Simulation summary

| formula | space group | case | functional | remark | result | observed |
|---|---|---|---|---|---|---|
| In₅N₄P | I4̄m2 | - | DFT (r2SCAN) | - | mass per unit volume 6.322 g/cm^3; mean nearest-neighbor separation 2.218 Å; lattice parameter a 3.683 Å; lattice constant c 25.60 Å; average distance from the In site to the atoms in its nearest-neighbour shell 2.191 Å | - |
| SrCrFeP2 | I-4m2 | - | DFT-LDA | doubtful: it relaxed to a cell whose proportions differ from the given one's by over 8% | total magnetic moment per atom 0.38 μ_B/atom | - |
| Cl₆NbV | Fm3̄m | - | DFT (r2SCAN) | - | V/N 28.7 Å^3/atom | - |
| B₂Ga₂Ru₃ | Cmmm | +3.6% [001] uniaxial strain, lateral dimensions fixed | r2SCAN+SOC | - | DOS near EF (about ±0.2 eV) 0.520 states/eV per atom | - |
| Ga₂Gd₉Zn | Cmmm | - | DFT (r2SCAN) | - | DOS near EF (about ±0.4 eV) 0.763 states/eV per atom; spin polarisation in the vicinity of the Fermi level 26.80 %; Hill shear modulus 26.03 GPa; polycrystalline Young's modulus (Hill) 65.91 GPa; maximum site-projected spin moment 8.077 Bohr magnetons; νH 0.266 | - |
| B₆Nb₅ | Cmmm | (100) plane strained biaxially by -2.4% | DFT (r2SCAN) | - | lattice parameter a 3.195 Å; unit cell dimension b 22.25 Å; lattice constant c 3.224 Å; mass per unit volume 7.672 g/cm^3; mean nearest-neighbor separation 2.081 Å; shortest B–neighbor distance in the first coordination shell 1.762 Å | - |
| AsGa₅N₂P₂ | Imm2 | under uniaxial strain of +2% in the [010] direction | DFT (r2SCAN) | - | lattice parameter a 3.650 Å; unit cell dimension b 3.726 Å; lattice constant c 24.71 Å; mass per unit volume 5.075 g/cm^3; mean nearest-neighbor separation 2.194 Å; shortest P–neighbor distance in the first coordination shell 2.312 Å | - |
| Mo₂PtSe₈V | P2/m | - | r2SCAN+rVV10 | - | ⟨d⟩ from the V site to its 6 NNs 2.502 Å | - |
| Mn₄Pd₅ | I4/mmm | - | PBEsol+DMFT | not the ground state | largest long-lived d-shell local moment in the paramagnetic state 3.883 Bohr magnetons; largest unscreened (instantaneous) d-shell local moment 3.979 Bohr magnetons | - |
| Ni₂P | I4/mcm | - | DFT (r2SCAN) | - | formation energy -0.28 eV per atom | Ni2P (P-62m): formation enthalpy = -44 kcal/mol (298 K) |
| C2H5F6N2Sb | P21/c | - | PBE0 | - | computed VBM–CBM gap 7.70 eV | - |
| Nb₂Ti | Cmcm | (100) plane strained biaxially by +1% | DFT (r2SCAN) | - | lattice parameter a 3.303 Å; unit cell dimension b 13.23 Å; lattice constant c 4.889 Å; mass per unit volume 7.268 g/cm^3; mean nearest-neighbor separation 2.714 Å; shortest Ti–neighbor distance in the first coordination shell 2.767 Å | - |
| CrN₄V₃ | R3̄m | - | SevenNet-l3i5 (machine-learned potential) | - | formation energy -0.89 eV per atom | - |
| PtS₂Sc₆ | P6̄2m | - | PET-OMAD-S (machine-learned potential) | without LO-TO splitting | maximum zone-center phonon frequency (no LO-TO splitting) 293 cm⁻¹ | - |
| FeIr₂Zn | P4/mmm | - | PBEsol+DMFT | - | largest long-lived d-shell local moment in the paramagnetic state 1.355 Bohr magnetons; largest unscreened (instantaneous) d-shell local moment 2.173 Bohr magnetons; quasiparticle mass renormalization 2.482 | - |
| rutile O₂V | P4₂/mnm | under uniaxial strain of +0.75% in the [110] direction | hybrid DFT (HSE06) | - | maximum site-projected spin moment 1.023 Bohr magnetons | - |